## ZnInAlO4 in Cmcm, for T = 600 K
r2SCAN results
frequency below which heat is carried (50%): 66 cm-1
frequency below which heat is carried (90%): 195 cm-1

## KNiP3O9 in R3, for T = 300 K
r2SCAN+U results
frequency below which heat is carried (50%): 61 cm-1
frequency below which heat is carried (90%): 287 cm-1

## CuBe2GaS4 in I-42m, for T = 300 K
r2SCAN results
frequency below which heat is carried (50%): 59 cm-1
frequency below which heat is carried (90%): 185 cm-1

## BaZnP2O7 in P-1, at 300 K
r2SCAN results
frequency below which heat is carried (50%): 50 cm-1
frequency below which heat is carried (90%): 188 cm-1

## NaAl(CO3)(OH)2 (dihydroxyaluminum sodium carbonate) in Imma, for T = 300 K
r2SCAN results
frequency below which heat is carried (50%): 88 cm-1
frequency below which heat is carried (90%): 471 cm-1

## Ni3N (nickel nitride) in P6322, for T = 300 K
r2SCAN results
frequency below which heat is carried (50%): 97 cm-1
frequency below which heat is carried (90%): 194 cm-1

## Zn3As2O6 (zinc orthoarsenite) in Pbam, for T = 300 K
r2SCAN results
frequency below which heat is carried (50%): 33 cm-1
frequency below which heat is carried (90%): 91 cm-1

## SrNi2F8 in C2, for T = 600 K
r2SCAN+U results
frequency below which heat is carried (50%): 57 cm-1
frequency below which heat is carried (90%): 363 cm-1